Computed values

HSE06 hybrid DFT run on O-site N near the a-SiO₂/a-InGaZnO₄ interface, interface 1, depth 3.0 Å into a-InGaZnO₄, CN(Ga) = 1, CN(In) = 1, CN(Zn) = 2 (remark: one site in one model; one charge is only metastable; the glass itself may hold the carrier; includes a wider rearrangement of the stack; not converged with the cell's size; an unsure charge correction; its depth differs with its charge; this method missed its lab check) finished: +4/+3 trap level above the valence band edge of amorphous InGaZnO₄ = 2.63 eV, depth of the (+4/+3) defect level below the conduction band edge of amorphous InGaZnO₄ = -0.01 eV, +4/+3 trap level above the valence band edge of amorphous SiO₂ = 3.00 eV, depth of the (+4/+3) defect level below the conduction band edge of amorphous SiO₂ = 4.47 eV
HISS run on N on O's site near the interface of amorphous Al2O3 on amorphous InGaZnO4, 2.6 Å into the amorphous Al2O3 from interface 2, at a site bonded to 2 Al (remark: one site in one model; its depth differs with its charge; the same calculation in HSE06 missed its lab check) finished: +1/0 trap level above the valence band edge of amorphous InGaZnO₄ = 2.35 eV